## Fe3InRh2O9 in No. 167
r2SCAN+U results
volume: 11.1 Å³/atom

## Sr2Mo2O5 in No. 139
r2SCAN meta-GGA results
volume: 13.7 Å³/atom

## TiMoSi2 in No. 55
r2SCAN meta-GGA results
volume: 15.0 Å³/atom

## LuAl3O6 in No. 45
r2SCAN meta-GGA results
volume: 10.4 Å³/atom

## FeIr in No. 166
r2SCAN meta-GGA results
volume: 13.3 Å³/atom

## VNi8Si2 in No. 71
r2SCAN meta-GGA results
volume: 11.0 Å³/atom

## TbTiTaN4 in No. 36
r2SCAN meta-GGA results
volume: 11.4 Å³/atom

## Zn3Sc2N4 in P-3m1
r2SCAN meta-GGA results
volume: 11.4 Å³/atom

## LiCo4Si8 in No. 221
r2SCAN meta-GGA results
volume: 11.9 Å³/atom

## VCrCo2Si2 in No. 31
r2SCAN meta-GGA results
volume: 12.0 Å³/atom

## HfNb3Fe4Al16 in No. 123
r2SCAN meta-GGA results
volume: 14.9 Å³/atom

## VBe2 in Fd-3m
r2SCAN meta-GGA results
volume: 9.6 Å³/atom

## CaRu2O5 in Pnma
r2SCAN meta-GGA results
volume: 10.8 Å³/atom

## CuGaGeP3 in No. 3
r2SCAN+rVV10 results
volume: 18.6 Å³/atom

## La2AlWN5 in No. 107
r2SCAN meta-GGA results
volume: 14.2 Å³/atom

## Mn4Ir2PtGa in No. 44
r2SCAN meta-GGA results
volume: 14.2 Å³/atom

## Fe6CoRu2Rh2Ga in P2/m
r2SCAN meta-GGA results
volume: 12.9 Å³/atom

## defect chalcopyrite ZnGa2Se4 in No. 82
r2SCAN+rVV10 results
volume: 23.7 Å³/atom

## Sr3C4Te in No. 71
r2SCAN meta-GGA results
volume: 23.6 Å³/atom

## YBeSiBO6 in P-1
r2SCAN meta-GGA results
volume: 9.0 Å³/atom

## ScIn5O4 in No. 164
r2SCAN meta-GGA results
volume: 17.5 Å³/atom

## Co3NiIn6 in No. 156, non-spin-polarized
r2SCAN meta-GGA results
volume: 17.4 Å³/atom

## Er2Mn3Ru4B6 in No. 166
r2SCAN meta-GGA results
volume: 12.3 Å³/atom

## Ti2RuO5 in Pmn21
r2SCAN+U results
volume: 10.7 Å³/atom